Computed values

ordered Hf₀.₂₅Zr₀.₅Ti₀.₂₅O₂ (space group Pm), -1% uniaxial strain parallel to [001]; LDA; hole mass (harmonic mean over directions): 2.342 m_e; energy relative to the unstrained cell: 0.241 meV/atom; uniaxial stress, positive in tension: -0.392 GPa
rubidium hydroxide (space group Cmcm); r2SCAN; hole mass (harmonic mean over directions): 2.011 m_e
SbTiNbO₆ (space group P1̄); GLLB-SC; hole mass (harmonic mean over directions): 1.328 m_e
ScBN₂ (space group P3m1); r2SCAN; hole mass (harmonic mean over directions): 1.167 m_e
CuSbOSe (space group R3m); WC; hole mass (harmonic mean over directions): 0.483 m_e
K3TaO8 (space group I-42m), +1.5% biaxial strain in the (001) plane, other dimensions held; LDA; hole mass (harmonic mean over directions): 3.735 m_e
LaZrNO2 (space group Pmma), at 10 GPa; revPBE (remark: doubtful); hole mass (harmonic mean over directions): 0.606 m_e
ordered In₀.₅Al₀.₅As₀.₂₅Sb₀.₇₅ (space group Pmm2), under biaxial strain of +0.8% in the (100) plane; PBE (remark: doubtful: the gap is so narrow that the bands may be inverted); hole mass (harmonic mean over directions): 0.057 m_e
SnSi5C6 (space group R3), -0.8% biaxial strain in the (0001) plane; PBEsol; hole mass (harmonic mean over directions): 0.631 m_e; energy relative to the unstrained cell: 2.486 meV/atom; mean in-plane stress, positive in tension: -4.446 GPa
CaFCl (space group P4/nmm), (001) in-plane biaxial strain of +1.5%, no out-of-plane cell relaxation; optB88-vdW (remark: doubtful); hole mass (harmonic mean over directions): 1.633 m_e
hafnium germanate (space group P4̄m2); r2SCAN (remark: doubtful); hole mass (harmonic mean over directions): 1.636 m_e
SnPbGeSi₃N₈ (space group Pm); PBE (remark: doubtful); hole mass (harmonic mean over directions): 1.735 m_e
Sc7GaN8 (space group P2/m); PBE (remark: doubtful: the gap is so narrow that the bands may be inverted); hole mass (harmonic mean over directions): 0.372 m_e
SrAl₂HfO₆ (space group R32), 4 GPa; LDA (remark: doubtful); hole mass (harmonic mean over directions): 1.950 m_e
MgCd₂SnO₄ (space group Amm2), -1% uniaxial strain parallel to [010]; optB86b-vdW; hole mass (harmonic mean over directions): 0.604 m_e
proustite (silver thioarsenite), +3% uniaxial strain parallel to [0001]; LDA; hole mass (harmonic mean over directions): 0.485 m_e
MgLa₂O₄ (space group I4/mmm); LDA; hole mass (harmonic mean over directions): 1.913 m_e
Pb2ZrTiO6 (space group Pmm2); PBE (remark: doubtful); hole mass (harmonic mean over directions): 0.579 m_e
β-Li3PO4 (space group Pmn21); rSCAN; hole mass (harmonic mean over directions): 3.216 m_e
SnZnO₂ (space group P4mm); PBE+D3(BJ) (remark: doubtful); hole mass (harmonic mean over directions): 1.099 m_e
GaAl₂N₃ (space group Cm); GLLB-SC; hole mass (harmonic mean over directions): 0.729 m_e
ordered ZrSe₀.₇₅S₁.₂₅ (space group Cm); LDA (remark: doubtful: the gap is so narrow that the bands may be inverted); hole mass (harmonic mean over directions): 0.542 m_e
SnSSe, free-standing 2D crystal, uniaxially strained by +2.4% along a shortest lattice vector, transverse dimensions unchanged; optB88-vdW; hole mass (harmonic mean over directions): 0.403 m_e; energy relative to the unstrained cell: 4.486 meV/atom; uniaxial stress, positive in tension: 1.372 N/m
ordered AlAs₀.₅Sb₀.₅ (space group R3m); LDA; hole mass (harmonic mean over directions): 0.195 m_e; shear modulus (Hill average): 34.05 GPa; Young's modulus (Hill average): 86.65 GPa; elastic constant C11: 114.1 GPa; elastic constant C12: 39.74 GPa